crystal  symmetry  system  theory  result  experiment
orthorhombic BaTiO3  -  -  r2SCANh, of the electrons alone, at long wavelengths  refractive index anisotropy (Δn) 0.128; index of refraction 2.227  size of the birefringence = 0.115 (orthorhombic, single crystal, 273 K, n_a - n_b, orthorhombic axes, a polar), refractive index = 2.395 (orthorhombic, at 589 nm, least principal value)
Hf2CoCuSn2  I-42d, No. 122  -  r²SCAN  heat of formation -0.4 eV atom⁻¹  -
Ag3NbSe4  P-43m, No. 215  temperature: 900, bands: hse06, carriers: electrons, doping: 19  strained cells' levels (r2SCAN, without spin-orbit coupling)  conduction-band deformation potential 2.4 eV  -
α-AgSbS2  C2/c, No. 15  (101)-oriented surface  r2SCAN+rVV10  ionization potential 5.2 eV  -